InBNAs(11-20) surface (No. 160), 3.5 Å slab by DFT-PBE -> conduction band minimum below the vacuum level 3.34 eV
baddeleyite-type NbNO(010) surface, 7.5 Å slab by vdW-DF-cx -> conduction band minimum below the vacuum level 2.13 eV